Calculated properties

AlH(EtCp) adsorbed on Al-terminated Ni2Al3(10-11) was studied in rev-vdW-DF2, where its net Bader charge on the adsorbate equals -0.64 e, its work function change on adsorption (one adsorbate per 1.21 nm²) equals -0.44 eV and its highest harmonic wavenumber of the adsorbate equals 3148 cm-1. The removal of one surface atom as GeBr2(g) on Br-exchanged Ge(100)-(2×1):H (one H per dimer atom) with 3.1 H per nm² converted to Br (1.28 nm² cell) was studied in rev-vdW-DF2//r2SCAN+rVV10 (remark: not checked against measurements; an upper bound), where its removal energy (at the easiest site found, with any ligands taken from the surface) equals 3.26 eV. The recoil ejection of Br from the surface of m-HfO2(-111) + 0.8 HBr nm⁻² (added to the bare surface) (kick along the outward normal to the Br atom, which has 3 Br-Hf bonds to the surface and is outermost, 1.31 nm² cell at 0 K, one trajectory after a recoil of 5.594 eV) was studied in r2SCAN molecular dynamics, where its kinetic energy of the Br along the normal (at 14.8 fs) equals 5.07 eV, its kinetic energy of the Br along the normal (at 29.8 fs) equals 4.31 eV, its kinetic energy of the Br along the normal (at 44.8 fs) equals 3.71 eV, its kinetic energy of the Br along the normal (at 62.8 fs) equals 3.18 eV and its kinetic energy of the Br along the normal (at 80.8 fs) equals 2.80 eV. interstitial-type N defect near the boundary of non-crystalline HfO2 on non-crystalline InGaZn4O7 (0.6 Å into the amorphous HfO2 from interface 2, bonded to 3 O at charge +5, bonded to 1 Hf + 1 In + 1 O + 1 Zn at charge -1) was studied in hybrid DFT (HSE06) (remark: one site in one model; this method missed its lab check), where its isotropic O-17 hyperfine coupling of the atom with the most spin (charge state 0) equals -42.4 MHz. A Mn atom (in HMnS; bonded to S, and to 2 O of the surface) of the adsorbed product of the step O-Mn(EtCp)* + H2S → O-Mn(SH)* + EtCpH (earlier: Mn(EtCp)2 binds at O-H and loses EtCp as EtCpH) on (101)-oriented α-cristobalite SiO2 with a single-silanol surface concentration of 4.9 × 10¹⁴ cm⁻² (coverage 0.61 per nm²) was studied in r2SCAN ΔSCF on r2SCAN+rVV10 geometries (remark: not checked against measurements; the product may have lower forms; less sure, as electrons probably drifted into a level that the hole pulls down; about the mean of a spin-split line; less sure for a transition metal in a compound), where its core-level Mn 2p3/2 binding-energy shift (relative to Mn bonded to 8 C in gaseous Mn(MeCp)(CO)3) equals 0.87 eV and its final-state (screening) part of the Mn 2p3/2 shift (relative to Mn bonded to 8 C in gaseous Mn(MeCp)(CO)3) equals 1.48 eV. Within optB86b-vdW, a 6-layer stack of BN in Ab Bc Ca Bc Ca Ab stacking (sites lettered from the bottom, anions in capitals) (remark: not checked against measurements) is found to have a lattice constant (fixed at the lone layer's) of 2.510 Å, an electrostatic potential step (vacuum above minus below) of 430.6 mV and an out-of-plane 2D polarization (positive upward) of 3.813 pC/m. Within r2SCAN ΔSCF on r2SCAN+rVV10 geometries, an O atom (in C4H8O; bonded to C, and to Ti of the surface; accepting an H bond from O) of reacted butanal (turned into C4H9O2 (with OH from the slab, on Ti)) on OH-terminated anatase TiO2(001) (4.7 terminal OH nm⁻²) (coverage 0.78 per nm²) (remark: not checked against measurements; the real surface's full reconstruction is left out; other products may be lower) is found to have a core-level O 1s binding-energy shift (relative to O bonded to C in gaseous butanal) of -1.37 eV, an initial-state part of the O 1s shift (relative to O bonded to C in gaseous butanal) of 1.14 eV and a final-state (screening) part of the O 1s shift (relative to O bonded to C in gaseous butanal) of -2.51 eV. Al substituting for Si at the coincidence interface of Si-terminated CoSi2(111) with two sheets of graphene (one solute atom per 1.10 nm², matched at 3:7 surface cells, rotated by 10.9°, graphene strained by 0.1% and 0.1%) was studied in RPBE+D4 (remark: the same calculation in r2SCAN missed its lab check; an idealized interface, with no sites tried inside the graphene), where its Rice-Wang change in the work of separation per solute atom (negative if embrittling) (solute on the CoSi2 fracture surface) equals 0.01 eV.